DFT results

Formula & Space group & Case & expt. & Theory & Result \\
\hline
B11 TiCu & - & - & - & DFT-PBE & density of states within about 0.2 eV of the Fermi level 0.624 states/eV per atom; mean Fermi velocity 3.792 10⁵ m/s \\
tetragonal rutile SnO$_{2}$ & - & at 8 GPa & - & DFT-PBE & hole mass (harmonic mean over directions) 1.421 m_e \\
Ga$_{2}$AlBN$_{4}$ & P$\bar{4}$2m, No. 111 & - & - & DFT-PBEsol & transverse speed of sound in a polycrystal 5.266 km/s; elastic Debye temperature 818.7 K \\
SrCuP & P6$_{3}$/mmc, No. 194 & - & - & PET-OMAD-S (machine-learned potential) & volume 20.1 Å³/atom \\
YScGaN$_{3}$ & P3m1, No. 156 & -0.75% biaxial strain in the (0001) plane & - & DFT-PBEsol & mean electron mass 0.35 m_e \\
LuAl$_{2}$ & Fd$\bar{3}$m, No. 227 & on the lattice of YAl2 & unstrained LuAl2 (C15 (Cu2Mg type), Fd-3m): band gap = 0 eV (a metal, no gap) & DFT-r2SCAN & calculated band gap 0.00 eV \\
SrGa$_{2}$ & P6/mmm, No. 191 & - & - & PET-OMAD-S (machine-learned potential) & shear modulus (Hill average) 27.15 GPa; Young's modulus (Hill average) 66.33 GPa; elastic constant C11 96.46 GPa; elastic constant C12 25.61 GPa; elastic constant C13 22.56 GPa; elastic constant C33 46.07 GPa \\
VMoC & R3m, No. 160 & - & - & DFT-r2SCAN & density of states within about 0.2 eV of the Fermi level 0.724 states/eV per atom; mean Fermi velocity 3.688 10⁵ m/s \\